DFT results

We ran r2SCAN on a substitutional selenium impurity at the iodine site (next to 2 Ga, 3 K and 1 Na) in monoclinic K2NaGaI4 (P2/m, no. 10) (6.25% Se) and found that its M_tot per cell is 1 Bohr magnetons.

When a neutral missing cesium atom (5-fold site) in triclinic Cs3MnO3 (P1, no. 1) (28-atom cell) is calculated with r2SCAN, the M_tot per cell is 1 Bohr magnetons and the largest single-site spin moment (m_max) is 3.185 Bohr magnetons.

When a substitutional carbon impurity at the nitrogen site (site 3 of 5) in tetragonal YSc7N8 (P4/mmm, no. 123) (6.25% C) is calculated with PBEsol (remark: doubtful), the M_tot per cell is 0.353 Bohr magnetons and the largest single-site spin moment (m_max) is 0.114 Bohr magnetons.

We ran PBEsol+SOC on a substitutional chromium impurity at the palladium site (site 2 of 3) in tetragonal palladium sulfide (1 in 16) and found that its M_tot per cell is 3.927 Bohr magnetons, its largest single-site spin moment (m_max) is 3.376 Bohr magnetons and its magnitude of the largest atomic orbital magnetic moment is 0.024 Bohr magnetons.

We ran PBEsol on S substituting for As (site 1 of 2) in InAl7P6As2 (Cm) (1 in 4) (remark: doubtful) and found that its M_tot per cell is 0.198 Bohr magnetons and its largest single-site spin moment (m_max) is 0.006 Bohr magnetons.

When a substitutional indium impurity at the magnesium site in cubic Rb2MgMnF6 (Fm-3m, no. 225) (1 in 4) is calculated with mBEEF, the M_tot per cell is 19 Bohr magnetons and the largest single-site spin moment (m_max) is 4.655 Bohr magnetons.

When a substitutional sulfur impurity at the oxygen site (site 1 of 2) in rhombohedral MgMn2SnO6 (R3, no. 146) (1 in 24) is calculated with revPBE0, the M_tot per cell is 32 Bohr magnetons and the largest single-site spin moment (m_max) is 4.563 Bohr magnetons.

When a substitutional niobium impurity at the tin site in ilmenite-type calcium stannate (1 in 8) is calculated with r2SCAN+rVV10, the M_tot per cell is 1 Bohr magnetons and the largest single-site spin moment (m_max) is 0.478 Bohr magnetons.

We ran r2SCAN+rVV10 on a substitutional phosphorus impurity at the oxygen site in dolomite-type CaCoC2O6 (1 in 24) and found that its M_tot per cell is 13 Bohr magnetons and its largest single-site spin moment (m_max) is 2.680 Bohr magnetons.

We ran vdW-DF-cx on a neutral missing tin atom in rhombohedral SnGe3Si2N8 (R-3m, no. 166) (56-atom cell) (remark: doubtful: the moment doesn't fit the electron count, so bands are partly filled on this k-mesh) and found that its M_tot per cell is 3.828 Bohr magnetons and its largest single-site spin moment (m_max) is 0.331 Bohr magnetons.

We ran r2SCAN on a substitutional bismuth impurity at the sulfur site in tetragonal CuIn3P2S2 (P-4m2, no. 115) (1 in 8) (remark: doubtful) and found that its M_tot per cell is 0.333 Bohr magnetons and its largest single-site spin moment (m_max) is 0.068 Bohr magnetons.

We ran r2SCAN on a substitutional oxygen impurity at the nitrogen site (next to 2 Fe) in orthorhombic Ac2FeN3 (Immm, no. 71) (1 in 18) (remark: doubtful) and found that its M_tot per cell is 0.005 Bohr magnetons and its largest single-site spin moment (m_max) is 2.512 Bohr magnetons.

When a substitutional zirconium impurity at the americium site in hexagonal RbAmCO5 (P63/mmc, no. 194) (16.7% Zr) is calculated with EV93, the M_tot per cell is 19.27 Bohr magnetons and the largest single-site spin moment (m_max) is 4.276 Bohr magnetons.

When a substitutional gallium impurity at the zinc site in tetragonal MgZnS2 (P-4m2, no. 115) (1 in 8) is calculated with r2SCAN+D3(BJ), the M_tot per cell is 0.958 Bohr magnetons and the largest single-site spin moment (m_max) is 0.263 Bohr magnetons.

We ran WC on a substitutional gold impurity at the platinum site in cubic BaSrPt (F-43m, no. 216) (1 in 8) (remark: doubtful) and found that its M_tot per cell is 0.087 Bohr magnetons and its largest single-site spin moment (m_max) is 0.001 Bohr magnetons.

When Hg substituting for Al in AlSCl (P21/m) (1 in 8) is calculated with PBEsol+SOC, the M_tot per cell is 0.975 Bohr magnetons, the largest single-site spin moment (m_max) is 0.354 Bohr magnetons and the magnitude of the largest atomic orbital magnetic moment is 0.013 Bohr magnetons.

We ran PBEsol+SOC on a neutral Bi vacancy (site 1 of 2) in Bi2InFeO6 (R3) (30-atom cell) and found that its M_tot per cell is 11.96 Bohr magnetons, its largest single-site spin moment (m_max) is 3.830 Bohr magnetons and its magnitude of the largest atomic orbital magnetic moment is 0.019 Bohr magnetons.

We ran r2SCAN on a neutral In vacancy (site 3 of 7) in In7PAs4Sb2 (R3m) (42-atom cell) (remark: doubtful) and found that its M_tot per cell is 0.000 Bohr magnetons and its largest single-site spin moment (m_max) is 0.000 Bohr magnetons.

We ran r2SCAN on a substitutional tin impurity at the phosphorus site (site 1 of 2) in alpha-triphosphorus pentanitride (C2/c, no. 15) (1 in 12) and found that its M_tot per cell is 1 Bohr magnetons and its largest single-site spin moment (m_max) is 0.197 Bohr magnetons.

When a neutral missing indium atom (site 6 of 8) in rhombohedral In8As3Sb5 (R3m, no. 160) (48-atom cell) is calculated with r2SCAN+D3(BJ)-ATM (remark: doubtful), the M_tot per cell is 0.377 Bohr magnetons and the largest single-site spin moment (m_max) is 0.060 Bohr magnetons.

We ran PBEsol on a substitutional rubidium impurity at the strontium site (12-fold site) in n = 2 Ruddlesden–Popper Sr3Ti2O7 (1 in 6) and found that its M_tot per cell is 0.988 Bohr magnetons and its largest single-site spin moment (m_max) is 0.159 Bohr magnetons.

When a substitutional phosphorus impurity at the sulfur site (site 7 of 8) in trigonal MgZn3S4 (P3m1, no. 156) (1 in 24) is calculated with r2SCAN+D3(BJ), the M_tot per cell is 1 Bohr magnetons and the largest single-site spin moment (m_max) is 0.462 Bohr magnetons.

When a substitutional oxygen impurity at the fluorine site in cubic Rb2PbZnF6 (Fm-3m, no. 225) (1 in 24) is calculated with PBEsol (remark: doubtful: the cell isn't fully relaxed), the M_tot per cell is 0.891 Bohr magnetons and the largest single-site spin moment (m_max) is 0.234 Bohr magnetons.

When Rh substituting for Ga (site 2 of 2) in monoclinic Ga2S3 (Cc) (1 in 12) is calculated with PBEsol, the M_tot per cell is 2 Bohr magnetons and the largest single-site spin moment (m_max) is 0.794 Bohr magnetons.